First-principles data

Calculations on CrTa4NbGe6 (space group P2/m) with r²SCAN yield a longitudinal sound velocity vl (polycrystalline) of 4.667 km s⁻¹, a polycrystalline transverse sound velocity of 2.437 km s⁻¹ and a ΘD (elastic) of 311.1 K.
Calculations on SrRuAl2 (space group Cmcm, orthorhombic) with SCAN+rVV10 (remark: doubtful: it includes the strain energy of another functional's geometry) yield a formation energy per atom of -0.41 eV per atom.
With PBEsol+D3, we obtain for ZnSnO2 (space group Pmmn, orthorhombic) a calculated smallest valence-to-conduction band gap at the same k-point of 1.035 eV.
Calculations on CaLa2Nb2O9 (space group I4/mmm) with rMS-RPBEl (remark: doubtful) yield a hole conductivity effective mass (directional harmonic mean) of 2.609 m0.
Calculations on AgSn2Bi (space group P21/m, monoclinic) with GGA-PBEsol yield a formation energy per atom of 0.02 eV per atom.
With PET-OMAD-S (machine-learned potential), we obtain for Mg3Al2Se6 (space group R3, rhombohedral) a G_VRH of 15.21 GPa, a Young's modulus (Voigt–Reuss–Hill average) of 39.32 GPa, an elastic constant C11 of 48.37 GPa, an elastic constant C12 of 20.92 GPa, an elastic constant C13 of 20.53 GPa and an elastic constant C33 of 66.85 GPa.
Calculations on Y2ZnIn (space group P4/mmm, tetragonal) with BEEF-vdW yield a formation energy per atom of -0.44 eV per atom.
Calculations on ZnNbVO6 (space group Cm, monoclinic) with M08-HX yield a calculated band gap Eg of 7.37 eV.
Calculations on InB4N3P2 (space group R3m, rhombohedral) with r²SCAN yield a calculated band gap Eg of 0.00 eV.
With PET-MAD-S 1.6 (machine-learned potential), we obtain for CaPt2AlGa (space group P4/nmm, tetragonal) a volume of 18.6 Å³/atom.
With GGA-PBEsol, we obtain for BaSrNb2O6 (space group Fm-3m, cubic) a density of states within about 0.2 eV of the Fermi energy of 0.236 states/eV per atom.
With HISS, we obtain for Ni2Ru7 (space group Immm) a calculated band gap Eg of 0.00 eV.
With DD-RSH-CAM, we obtain for C9H8ClNO3 (space group P-1, triclinic) (pressure: 1.5 GPa) a calculated smallest valence-to-conduction band gap at the same k-point of 6.086 eV.
Calculations on Na2SnS2Te (space group Imm2, orthorhombic) with PBEsol+D3(BJ)-ATM (remark: doubtful) yield a hole conductivity effective mass (directional harmonic mean) of 0.736 m0.
Calculations on Sr4Pd3Sn (space group Pmm2, orthorhombic) with PET-OMat-S (machine-learned potential) yield a compression modulus of 32 GPa.
With GGA-PBEsol, we obtain for Tl3SeO4F (space group I4/mcm) a volume of 18.2 Å³/atom.
Calculations on FeTeCl7 (space group P1, triclinic) (pressure: 8 GPa) with r2SCAN0 yield a largest atomic spin magnetic moment of 4.026 μ_B.
With GGA-PBEsol, we obtain for TaW5Cr (space group Fmm2, orthorhombic) a formation energy per atom of 0.02 eV per atom.
With rMS-RPBEl, we obtain for Ba2Mg3Sb2O2 (space group I4/mmm) a hole conductivity effective mass (directional harmonic mean) of 0.363 m0.
With GGA-PBEsol, we obtain for CoPt2Cu3 (space group Pmmm, orthorhombic) ((001) in-plane biaxial strain of +1%) an a of 2.703 angstrom, a lattice parameter b of 3.598 angstrom, a length of lattice vector c of 7.845 angstrom, a calculated density of 13.93 g/cm³, an average nearest-neighbour interatomic distance of 2.550 angstrom and a shortest Cu–X distance (X in the first shell) of 2.480 angstrom.
With r²SCAN, we obtain for YReFe4 (space group F-43m) a volume of 14.5 Å³/atom.
Calculations on ReF6 (space group P-31m) with EV93 yield a magnetic moment per atom of 0.14 μ_B/atom.
With HSE, we obtain for Co3Ge2S2 (space group R-3m) (+6.75% shear strain between [0001] and [1-100]) a largest atomic spin magnetic moment of 0.809 μ_B.
With SevenNet-l3i5 (machine-learned potential), we obtain for Li3AcSb2 (space group P-3m1, trigonal) (remark: without LO-TO splitting) an ω_max(Γ) of 334 cm-1.